Simulation summary

Formula  System  Theory  Remark  Energy of formation from H2(g) [eV]  Adsorption energy penalty vs. the clean surface (positive = weaker binding) [eV]
adsorbed H atom on CN-precovered Ru(0001), CN precoverage 2.0 × 10¹⁴ cm⁻²  periodic surface cell of 1.02 square nanometres  optB88-vdW//rev-vdW-DF2  the same calculation in rev-vdW-DF2 missed its lab check on clean surfaces  -0.53  0.03